Calculated properties

Crystal	Space group	Case	Method	Remark	Result
clean Si(001)-(2×1) apart from the reaction site	-	reaction PH2* → PH* + H* (decomposition of an adsorbed fragment; the group's H moves to a surface Si atom that is two bonds from its site, and its P atom bonds to a surface Si atom that is two bonds from its site) at the two atoms of one dimer (Si-PH2 and Si-H), 2.36 nm² simulation cell	RPBE//r2SCAN+rVV10	not checked against measurements; a bare dimer is flat rather than buckled in some state; its electronic state is in doubt	reaction energy ΔE -0.06 eV
Ce-doped tetragonal ZrO2 (P42/nmc, 12.5% cation substitution) with dopants sequentially filling adjacent cation planes perpendicular to the a axis of the polar phase	-	fully relaxed Zr28Ce4O64 supercell	r2SCAN meta-GGA	the same calculation in r2SCAN+rVV10 missed its lab check	relative energy with respect to the ferroelectric Pca2_1 phase 15.1 meV per formula unit
brookite (TiO2)_8 containing 3 substitutional Te at Ti positions	-	one SQS realization, zero-stress geometry, s.g. P1	r2SCAN+rVV10	not checked against measurements; the brookite cell's phonons weren't tested	shortest lattice parameter 5.300 Å; middle value of the three lattice constants 5.432 Å; lattice constant along the longest crystallographic axis 10.496 Å; V/f.u. 37.72 Å3; maximum atomic displacement from ideal positions 1.15 Å
a-SiO2 (4.1 Si-CH3/nm²)	-	etch step (*O)3Si(CH3) + HF(g) + HF(g) → (*O)2SiF(CH3) + *OH + HF(g) (HF breaking the Si-O back bond, with a second HF as the proton's relay), reaction site: Si, initial bonds to O: 1.61, 1.64 and 1.66 Å, to C: 1.84 Å, bond broken: 1.66 Å, cell area: 1.45 nm²	transition-state theory on HSE06-D3(BJ)//r2SCAN+rVV10	r2SCAN+rVV10 missed its lab check on barriers; may include the release of crowding strain; one patch of a glass that a learned potential made; one site of one small amorphous model	log base 10 of the per-second reaction rate constant of the adsorbed species at 25 °C -7.5; log base 10 of the per-second reaction rate constant of the adsorbed species at 250 °C 0.3; log base 10 of the per-second reaction rate constant of the adsorbed species at 600 °C 4.4
alpha-aluminium oxide	R-3c	Re-on-Al substitution (Re(Al))	r2SCAN meta-GGA	-	distance between Re and its nearest neighbor O in the +1 charge state 1.99 Å; displacement of Re from the lattice site in charge state +1 0.02 Å; distance between Re and its nearest neighbor O in the 0 charge state 2.02 Å; displacement of Re from the lattice site in charge state 0 0.03 Å; distance between Re and its nearest neighbor O in the -1 charge state 2.09 Å; displacement of Re from the lattice site in charge state -1 0.10 Å
surface reaction AlBr(ads) → Al(ads) + Br(ads) on Mo(111)	-	-	RPBE//rev-vdW-DF2	-	forward activation barrier from the adsorbed reactant 0.06 eV; apparent activation energy relative to the gas-phase reactant -3.08 eV
gas-phase dissociation Hf(iPr)(OMe)3 → Hf(OMe)3 + iPr	-	-	B2GP-PLYP-D3(BJ)//ωB97X-D3(BJ)	not checked against measurements	dissociation energy at 0 K 2.98 eV
reaction NH3 + GeH2(SiH3)2 → GeH2(NH2)(SiH3) + SiH4 in aqueous solution	-	un-ionized molecules at 1 M in pure water, without explicit solvation	PBE0-D3(BJ)/SMD//B3LYP-D4	checked against only a few measurements	free-energy change ΔG from reactants to products at 25 °C 36.1 kJ/mol